Calculated properties

harmonic transition-state theory on optB88-vdW//rev-vdW-DF2 gives the reaction Zr(CH3O)(MeCp)2(CH3)* + H* → Zr(CH3O)(MeCp)(CH3)* + MeCpH* on Si-terminated ZrSi2(021) (axes c < a < b) (MeCpH: 1-methylcyclopentadiene) (remark: the same calculation in rev-vdW-DF2 missed its lab check on barriers; the path may rise further; only an estimate, as no saddle converged) a log10 of the forward rate constant in site⁻¹ s⁻¹ at 200 °C and unit coverages of -9.5, a log10 of the forward rate constant in site⁻¹ s⁻¹ at 300 °C and unit coverages of -5.5, a log10 of the forward rate constant in site⁻¹ s⁻¹ at 400 °C and unit coverages of -2.6 and a log10 of the site-normalized backward rate constant in s⁻¹ at unit coverages, 300 °C of -7.5. harmonic transition-state theory on rev-vdW-DF2 predicts that the reaction Rh(EtCp)* + O* → Rh* + cyclo[C(CH2CH3)CH(O)CHCHCH]* on Rh(100) (remark: this method missed its lab check on barriers; the saddle is only one stage's, and another may be higher; DFT didn't follow the whole path) has a log10 of the forward rate constant in site⁻¹ s⁻¹ at 200 °C and unit coverages of -6.7, a log10 of the forward rate constant in site⁻¹ s⁻¹ at 300 °C and unit coverages of -3.4, a log10 of the forward rate constant in site⁻¹ s⁻¹ at 400 °C and unit coverages of -1.1 and a log10 of the site-normalized backward rate constant in s⁻¹ at unit coverages, 300 °C of 2.3. harmonic transition-state theory on r2SCAN+rVV10//rev-vdW-DF2 predicts that the reaction SiHI2* → SiHI* + I* on Ru/Si-terminated CsCl-type RuSi(110) precovered with 14.4 Si per nm² (0.97 nm² cell) (remark: the same calculation in rev-vdW-DF2 missed its lab check on clean surfaces' barriers) has a base-10 logarithm of the forward reaction rate constant in s⁻¹ at 200 °C of 9.6, a base-10 logarithm of the forward reaction rate constant in s⁻¹ at 300 °C of 10.1 and a base-10 logarithm of the forward reaction rate constant in s⁻¹ at 400 °C of 10.5. harmonic transition-state theory on r2SCAN+rVV10//rev-vdW-DF2 predicts that the reaction Si2Cl6* → SiCl2SiCl3* + Cl* on Si-terminated C54-TiSi2(111) precovered with 3.3 (Cp) per nm² (surface cell area 1.82 nm²) (remark: the same calculation in rev-vdW-DF2 missed its lab check on clean surfaces' barriers; the barrier may be too high, as the path starts above the reactants' lowest state; the barrier may be too low, as DFT didn't follow the whole path; may be too fast, as any rise to the separated fragments isn't counted) has a base-10 logarithm of the forward reaction rate constant in s⁻¹ at 200 °C of -4.8, a base-10 logarithm of the forward reaction rate constant in s⁻¹ at 300 °C of -1.6, a base-10 logarithm of the forward reaction rate constant in s⁻¹ at 400 °C of 0.6 and a log10 of the reactive sticking coefficient at 300 °C, neglecting site blocking by the layer of -14.0. harmonic transition-state theory on r2SCAN+rVV10//rev-vdW-DF2 gives the reaction Hf(NH3)Br* → Hf(NH3)* + Br* on Hf/N-terminated HfN(100) (remark: the same calculation in rev-vdW-DF2 missed its lab check on barriers) a base-10 logarithm of the forward reaction rate constant in s⁻¹ at 200 °C of 6.9, a base-10 logarithm of the forward reaction rate constant in s⁻¹ at 300 °C of 7.8 and a base-10 logarithm of the forward reaction rate constant in s⁻¹ at 400 °C of 8.4. harmonic transition-state theory on rev-vdW-DF2 predicts that the reaction Ru(acac)2* → Ru(CH3C(O)CHC(CH2)O)(acac)* + H* on Al/Ru-terminated RuAl(110) (acac: acetylacetonate) (remark: this method missed its lab check on barriers) has a base-10 logarithm of the forward reaction rate constant in s⁻¹ at 200 °C of 9.5, a base-10 logarithm of the forward reaction rate constant in s⁻¹ at 300 °C of 10.3, a base-10 logarithm of the forward reaction rate constant in s⁻¹ at 400 °C of 10.9 and a log10 of the site-normalized backward rate constant in s⁻¹ at unit coverages, 300 °C of 9.6. harmonic transition-state theory on optB88-vdW//rev-vdW-DF2 predicts that IrF* + * → Ir* + F* on Ir(100), with * a surface site (remark: the same calculation in rev-vdW-DF2 missed its lab check on barriers) has a base-10 logarithm of the forward reaction rate constant in s⁻¹ at 200 °C of -1.8, a base-10 logarithm of the forward reaction rate constant in s⁻¹ at 300 °C of 0.7, a base-10 logarithm of the forward reaction rate constant in s⁻¹ at 400 °C of 2.5 and a log10 of the site-normalized backward rate constant in s⁻¹ at unit coverages, 300 °C of 9.5. harmonic transition-state theory on optB88-vdW//rev-vdW-DF2 gives CH3OH* → CH3* + OH* on N(CH3)2-precovered Mo(321) (3.6 N(CH3)2/nm²) (surface cell area 1.11 nm²) (remark: the same calculation in rev-vdW-DF2 missed its lab check on clean surfaces' barriers) a base-10 logarithm of the forward reaction rate constant in s⁻¹ at 200 °C of 6.3, a base-10 logarithm of the forward reaction rate constant in s⁻¹ at 300 °C of 7.5, a base-10 logarithm of the forward reaction rate constant in s⁻¹ at 400 °C of 8.4, a log10 of the site-normalized backward rate constant in s⁻¹ at unit coverages, 300 °C of -11.5 and a log10 of the reactive sticking coefficient at 300 °C, neglecting site blocking by the layer of -6.1. harmonic transition-state theory on rev-vdW-DF2 gives the reaction CH3CC* → CH2CC* + H* on Al/Cu-terminated θ-CuAl2(101) (remark: this method missed its lab check on barriers) a base-10 logarithm of the forward reaction rate constant in s⁻¹ at 200 °C of 1.4, a base-10 logarithm of the forward reaction rate constant in s⁻¹ at 300 °C of 3.3, a base-10 logarithm of the forward reaction rate constant in s⁻¹ at 400 °C of 4.7 and a log10 of the site-normalized backward rate constant in s⁻¹ at unit coverages, 300 °C of 4.1. harmonic transition-state theory on r2SCAN+rVV10//rev-vdW-DF2 gives the surface reaction Co(CO)3(NO)(a) → Co(CO)2(NO)(a) + CO(a) on Si-terminated CoSi2(111) with Cl preadsorbed at 8.1 atoms nm⁻² (surface cell area 1.12 nm²) (remark: the same calculation in rev-vdW-DF2 missed its lab check on clean surfaces' barriers; the surface itself rearranges; may be too fast, as any rise to the separated fragments isn't counted) a base-10 logarithm of the forward reaction rate constant in s⁻¹ at 200 °C of -3.4, a base-10 logarithm of the forward reaction rate constant in s⁻¹ at 300 °C of -0.3, a base-10 logarithm of the forward reaction rate constant in s⁻¹ at 400 °C of 1.9 and a log10 of the reactive sticking coefficient at 300 °C, neglecting site blocking by the layer of -14.3. harmonic transition-state theory on RPBE//rev-vdW-DF2 gives the reaction WCl5* + AlH3* → AlH3Cl* + WCl4* on W(110) (remark: close to its periodic image, so may depend on the cell's size; only an estimate, as no saddle converged) a log10 of the forward rate constant in site⁻¹ s⁻¹ at 200 °C and unit coverages of 10.2, a log10 of the forward rate constant in site⁻¹ s⁻¹ at 300 °C and unit coverages of 10.5, a log10 of the forward rate constant in site⁻¹ s⁻¹ at 400 °C and unit coverages of 10.7 and a log10 of the site-normalized backward rate constant in s⁻¹ at unit coverages, 300 °C of 2.1. harmonic transition-state theory on optB88-vdW//rev-vdW-DF2 predicts that the reaction Al(N(CH3)2)2* + Ti(CH3)Cl3* → Al(N(CH3)2)2Cl* + Ti(CH3)Cl2* on Al-terminated Al3Ti(110) (remark: the same calculation in rev-vdW-DF2 missed its lab check on barriers) has a log10 of the forward rate constant in site⁻¹ s⁻¹ at 200 °C and unit coverages of 6.5, a log10 of the forward rate constant in site⁻¹ s⁻¹ at 300 °C and unit coverages of 7.6, a log10 of the forward rate constant in site⁻¹ s⁻¹ at 400 °C and unit coverages of 8.3 and a log10 of the site-normalized backward rate constant in s⁻¹ at unit coverages, 300 °C of 8.0. harmonic transition-state theory on optB88-vdW//rev-vdW-DF2 predicts that Cl migration from adsorbed ZrCl4 to adsorbed Al(N(CH3)2)2 to give Al(N(CH3)2)2Cl* + ZrCl3* on Al-terminated D023-ZrAl3(110) (remark: the same calculation in rev-vdW-DF2 missed its lab check on barriers) has a log10 of the forward rate constant in site⁻¹ s⁻¹ at 200 °C and unit coverages of 4.6, a log10 of the forward rate constant in site⁻¹ s⁻¹ at 300 °C and unit coverages of 5.9, a log10 of the forward rate constant in site⁻¹ s⁻¹ at 400 °C and unit coverages of 6.7 and a log10 of the site-normalized backward rate constant in s⁻¹ at unit coverages, 300 °C of 9.1. harmonic transition-state theory on rev-vdW-DF2 predicts that the elementary step Ru(C2H5)Cp(CO)2* → Ru(CH3CH)Cp(CO)2* + H* on the Ru(0001) surface precovered with 5.0 C2H5 species per nm² (surface cell area 1.59 nm²) (remark: this method missed its lab check on clean surfaces' barriers; the layer rearranges into a higher form than its reference, and a lower one may exist; the search may have missed a lower arrangement of the layer; may be too fast, as any rise to the separated fragments isn't counted) has a base-10 logarithm of the forward reaction rate constant in s⁻¹ at 200 °C of 8.3, a base-10 logarithm of the forward reaction rate constant in s⁻¹ at 300 °C of 9.2 and a base-10 logarithm of the forward reaction rate constant in s⁻¹ at 400 °C of 9.8. harmonic transition-state theory on RPBE//rev-vdW-DF2 predicts that the reaction Sc(Me-amd)Cp2* → Sc(Me-amd)(Cp)* + (Cp)* on Al/Sc-terminated Al3Sc(111) precovered with 2.5 CH3CH(CH2)CH3 per nm² (2.03 nm² cell, Me-amd: N,N'-dimethylacetamidinate) (remark: the barrier may be far too high, as the path may not begin at the reactant's lowest pose; the barrier may be far too high, as the top wasn't joined to the reactant; no saddle, as the path falls straight to the products; may be too fast, as any rise to the separated fragments isn't counted; the reactant is unbound in this method, so this means little) has a base-10 logarithm of the forward reaction rate constant in s⁻¹ at 200 °C of -7.4, a base-10 logarithm of the forward reaction rate constant in s⁻¹ at 300 °C of -3.9 and a base-10 logarithm of the forward reaction rate constant in s⁻¹ at 400 °C of -1.5. harmonic transition-state theory on optB88-vdW//rev-vdW-DF2 predicts that the splitting of surface-bound SiH3CH3 into adsorbed SiH2CH3 and one hydrogen adatom on the silicon-terminated (110) face of Mo3Si precovered with 7.4 bromine atoms per square nanometer (surface cell area 1.35 nm²) (remark: the same calculation in rev-vdW-DF2 missed its lab check on clean surfaces' barriers; the layer rearranges into a higher form than its reference, and a lower one may exist) has a base-10 logarithm of the forward reaction rate constant in s⁻¹ at 200 °C of -0.8, a base-10 logarithm of the forward reaction rate constant in s⁻¹ at 300 °C of 1.2, a base-10 logarithm of the forward reaction rate constant in s⁻¹ at 400 °C of 2.6, a log10 of the site-normalized backward rate constant in s⁻¹ at unit coverages, 300 °C of 8.8 and a log10 of the reactive sticking coefficient at 300 °C, neglecting site blocking by the layer of -11.0. harmonic transition-state theory on RPBE//rev-vdW-DF2 gives the reaction Cu(acac)2* → Cu(acac)* + acac* on Al/Cu-terminated η2-CuAl(001) (axes b < c < a) (acac: acetylacetonate) (remark: it probably has a faster way to split) a base-10 logarithm of the forward reaction rate constant in s⁻¹ at 200 °C of 13.0, a base-10 logarithm of the forward reaction rate constant in s⁻¹ at 300 °C of 13.1, a base-10 logarithm of the forward reaction rate constant in s⁻¹ at 400 °C of 13.1, a log10 of the site-normalized backward rate constant in s⁻¹ at unit coverages, 300 °C of 6.7 and a log₁₀ of the surface reaction probability per collision from the gas phase at 300 °C of 0.0. harmonic transition-state theory on RPBE//rev-vdW-DF2 gives the reaction Ni(CO)4* → Ni(CO)3* + CO* on Ni-terminated δ-Ni2Si(100) (axes b < a < c) precovered with 2.9 N(CH3)2 per nm² (surface cell area 1.05 nm²) (remark: the layer rearranges into a higher form than its reference, and a lower one may exist; an adsorbed state may be short-lived; it may split as it lands; the saddle is mainly another motion than the bond's breaking; may be too fast, as any rise to the separated fragments isn't counted; the reactant is unbound in this method, so this means little) a base-10 logarithm of the forward reaction rate constant in s⁻¹ at 200 °C of 12.7, a base-10 logarithm of the forward reaction rate constant in s⁻¹ at 300 °C of 12.7 and a base-10 logarithm of the forward reaction rate constant in s⁻¹ at 400 °C of 12.7. harmonic transition-state theory on optB88-vdW//rev-vdW-DF2 gives Al–CH3CH(CH2)CH3 bond cleavage in Al(CH3CH(CH2)CH3)* to give Al* + CH3CH(CH2)CH3* on the Al-terminated (100) surface of NiAl (remark: the same calculation in rev-vdW-DF2 missed its lab check on barriers; the barrier may be too low, as DFT didn't follow the whole path) a base-10 logarithm of the forward reaction rate constant in s⁻¹ at 200 °C of 4.9, a base-10 logarithm of the forward reaction rate constant in s⁻¹ at 300 °C of 6.2, a base-10 logarithm of the forward reaction rate constant in s⁻¹ at 400 °C of 7.1 and a log10 of the site-normalized backward rate constant in s⁻¹ at unit coverages, 300 °C of 3.7. harmonic transition-state theory on RPBE//rev-vdW-DF2 gives the reaction Ni(dmap)2* → Ni(dmap)* + dmap* on Ni/Si-terminated NiSi(111) precovered with 2.6 N(CH3)2 per nm² (1.54 nm² cell, dmap: 1-dimethylamino-2-propoxide) (remark: the layer rearranges into a higher form than its reference, and a lower one may exist; may be too fast, as any rise to the separated fragments isn't counted; the reactant is unbound in this method, so this means little) a base-10 logarithm of the forward reaction rate constant in s⁻¹ at 200 °C of 11.5, a base-10 logarithm of the forward reaction rate constant in s⁻¹ at 300 °C of 11.7 and a base-10 logarithm of the forward reaction rate constant in s⁻¹ at 400 °C of 11.8. harmonic transition-state theory on r2SCAN+rVV10//rev-vdW-DF2 predicts that the surface step SiH3SiH2SiH2* → SiH2SiH2* + SiH3* on molybdenum/silicon-terminated tetragonal MoSi2(110) (remark: the same calculation in rev-vdW-DF2 missed its lab check on barriers; a bond is so stretched that an adsorbate may be little more than its pieces) has a base-10 logarithm of the forward reaction rate constant in s⁻¹ at 200 °C of 7.1, a base-10 logarithm of the forward reaction rate constant in s⁻¹ at 300 °C of 8.1 and a base-10 logarithm of the forward reaction rate constant in s⁻¹ at 400 °C of 8.8. harmonic transition-state theory on RPBE//rev-vdW-DF2 predicts that cyclo[C(CHCH)CHCHCHCH]* → cyclo[C(CHC)CHCHCHCH]* + H* on the Al-terminated (10-11) surface of Ni2Al3 has a base-10 logarithm of the forward reaction rate constant in s⁻¹ at 200 °C of 4.0, a base-10 logarithm of the forward reaction rate constant in s⁻¹ at 300 °C of 5.7, a base-10 logarithm of the forward reaction rate constant in s⁻¹ at 400 °C of 6.8 and a log10 of the site-normalized backward rate constant in s⁻¹ at unit coverages, 300 °C of 2.7. harmonic transition-state theory on rev-vdW-DF2 gives the reaction Co(iPr-dad)2* → Co(CH3CH(CH3)NCHCNCH(CH3)CH3)(iPr-dad)* + H* on Co/Si-terminated CoSi(100) precovered with 10.2 H per nm² (1.56 nm² cell, iPr-dad: 1,4-diisopropyl-1,4-diazabutadiene) (remark: this method missed its lab check on clean surfaces' barriers; may be too fast, as any rise to the separated fragments isn't counted) a base-10 logarithm of the forward reaction rate constant in s⁻¹ at 200 °C of -2.6, a base-10 logarithm of the forward reaction rate constant in s⁻¹ at 300 °C of 0.0 and a base-10 logarithm of the forward reaction rate constant in s⁻¹ at 400 °C of 1.9. harmonic transition-state theory on optB88-vdW//rev-vdW-DF2 gives CCHCH2CHCCHCHC* + O* -> CCHCHCHCCHCHC* + OH* on Pt (111) (remark: the same calculation in rev-vdW-DF2 missed its lab check on barriers) a log10 of the forward rate constant in site⁻¹ s⁻¹ at 200 °C and unit coverages of -1.7, a log10 of the forward rate constant in site⁻¹ s⁻¹ at 300 °C and unit coverages of 1.0, a log10 of the forward rate constant in site⁻¹ s⁻¹ at 400 °C and unit coverages of 2.9 and a log10 of the site-normalized backward rate constant in s⁻¹ at unit coverages, 300 °C of 2.0. harmonic transition-state theory on RPBE//rev-vdW-DF2 predicts that cleavage of iodine from surface-bound SiI2CH3, with SiICH3 and I both staying adsorbed, on Mo5Si3(110) terminated by silicon has a base-10 logarithm of the forward reaction rate constant in s⁻¹ at 200 °C of 10.0, a base-10 logarithm of the forward reaction rate constant in s⁻¹ at 300 °C of 10.4, a base-10 logarithm of the forward reaction rate constant in s⁻¹ at 400 °C of 10.8 and a log10 of the site-normalized backward rate constant in s⁻¹ at unit coverages, 300 °C of 0.4. harmonic transition-state theory on optB88-vdW//rev-vdW-DF2 gives the reaction H2* + I* → HI* + H* on Al-terminated Al3Ta(110) precovered with 6.5 I per nm² (surface cell area 1.4 nm²) (remark: the same calculation in rev-vdW-DF2 missed its lab check on clean surfaces' barriers; the layer rearranges into a higher form than its reference, and a lower one may exist; an adsorbed state may be short-lived; the layer has a lower arrangement that the search missed; only an estimate, as no saddle converged) a log10 of the forward rate constant in site⁻¹ s⁻¹ at 200 °C and unit coverages of -1.4, a log10 of the forward rate constant in site⁻¹ s⁻¹ at 300 °C and unit coverages of 0.6 and a log10 of the forward rate constant in site⁻¹ s⁻¹ at 400 °C and unit coverages of 1.9. harmonic transition-state theory on RPBE//rev-vdW-DF2 gives the reaction CH3NH* → CH2NH* + H* on Si-terminated HfSi(210) (axes b < c < a) a base-10 logarithm of the forward reaction rate constant in s⁻¹ at 200 °C of 3.8, a base-10 logarithm of the forward reaction rate constant in s⁻¹ at 300 °C of 5.4, a base-10 logarithm of the forward reaction rate constant in s⁻¹ at 400 °C of 6.5 and a log10 of the site-normalized backward rate constant in s⁻¹ at unit coverages, 300 °C of 8.5.